BaIrAs2 [Cmcm], (001) surface, 9.0 Å film | HSE06 hybrid DFT (remark: doubtful: it includes the strain energy of another functional's geometry) | surface energy 0.69 J/m²
V2W5C2N5 [P3m1] | optB86b-vdW | density of states within about 0.4 eV of the Fermi level 0.335 states/eV per atom
WMoS2Se2 [C2/m] | vdW-DF3-opt2 | hole mass (harmonic mean over directions) 1.044 m_e
MnNiZn6 [P4/mmm, No. 123], Co incorporated on the Ni sublattice, 1 in every 4 substituted | r2SCAN meta-GGA | density of states within about 0.4 eV of the Fermi level 0.340 states/eV per atom | spin polarisation near the Fermi level -14.61 % | largest spin moment on one atom 3.598 μB